Calculated properties

PBEsol+D3(BJ) run on ordered Ga0.5Al0.5As in P3m1, trigonal, neutral V_Ga (site 1 of 3), 48 atoms/cell (remark: doubtful) finished: total magnetization of the cell = 0.992 μB
LDA run on In3AlP3Sb in Pm, monoclinic, neutral Sb_i, 32 atoms/cell (remark: doubtful) finished: total magnetization of the cell = 0.191 μB, maximum local spin moment = 0.026 μB
LDA+U run on K2NaCoN6O12 in Fm-3, cubic, neutral V_K, 44 atoms/cell finished: total magnetization of the cell = 0.997 μB, maximum local spin moment = 0.039 μB
r2SCAN+rVV10 run on BeAg2SiSe4 in I-4, Mn substituting for Ag (site 1 of 2), 25% Mn finished: total magnetization of the cell = 4.042 μB, maximum local spin moment = 4.046 μB
PBEsol run on Ca2MnPd3As4 in P-4m2, tetragonal, Cd_Ca, 1 out of 8 (remark: doubtful) finished: total magnetization of the cell = 13.14 μB
LDA run on sodium tetrabromogallate (NaGaBr4) in Pnma, orthorhombic, Te_Br (site 1 of 3), 1 out of 16 finished: total magnetization of the cell = 1 μB, maximum local spin moment = 0.371 μB
r2SCAN+D3(BJ)-ATM run on chalcopyrite magnesium silicon arsenide in I-42d, tetragonal, Au_Si, Au doping level: 10% (remark: doubtful: the moment doesn't fit the electron count, so bands are partly filled on this k-mesh) finished: total magnetization of the cell = 0.751 μB, maximum local spin moment = 0.098 μB
TASK run on Cs2NaTlF6 in Fm-3m, cubic, Au_Tl, 1 out of 4 finished: total magnetization of the cell = 1.996 μB, maximum local spin moment = 1.133 μB
PBEsol+SOC run on AgAlTe2 in I-42d, Pt substituting for Ag, 1 in 8 (remark: doubtful: the moment doesn't fit the electron count, so bands are partly filled on this k-mesh) finished: total magnetization of the cell = 0.762 μB, maximum local spin moment = 0.306 μB, maximum magnitude of the site-projected orbital moment = 0.213 μB
PBEsol run on Hf3FePt12 in P4/mmm, tetragonal, neutral Pt_Hf (site 1 of 2), 32 atoms/cell (remark: doubtful) finished: total magnetization of the cell = 9.581 μB
PBEsol run on In2Al5Sb7 in I-4m2, tetragonal, neutral V_In, 28 atoms/cell (remark: doubtful) finished: total magnetization of the cell = 0.247 μB, maximum local spin moment = 0.021 μB
SCAN+rVV10 run on SrV4O10 in P-1, Pd substituting for V (site 2 of 4), 1 in 8 finished: total magnetization of the cell = 3 μB, maximum local spin moment = 0.833 μB